Calculated properties

Task: estimate the HISS result for PbClBr (001) (space group Pnma) (film 13.7 angstroms in thickness).
Answer: calculated smallest valence-to-conduction band gap at the same k-point 4.550 eV